Simulation summary

AcRhPO in P4/nmm, no. 129 by r²SCAN → absorptive part ε2 of the interband dielectric function averaged from 800 to 2500 nm 4.4
LiScHfS4 in Imma, no. 74 by r²SCAN → absolute value of eQV_zz/h at the scandium nucleus 5.01 MHz, highest zero-field quadrupole resonance frequency of the Sc nuclei 1.05 MHz, hafnium electric field gradient (Vzz) -6.71 ×10²¹ V/m², quadrupole asymmetry parameter for hafnium 0.12, absolute value of eQV_zz/h at the hafnium nucleus 547 MHz, highest zero-field quadrupole resonance frequency of the Hf nuclei 117 MHz
SrSI in C2/m, no. 12 by r²SCAN+rVV10 → electron band mass 2.60 m_0
Sc2AgSe in Cmcm, no. 63 by r²SCAN → stiffness coefficient c44 43.3 GPa, stiffness coefficient c55 67.5 GPa, stiffness coefficient c66 27.0 GPa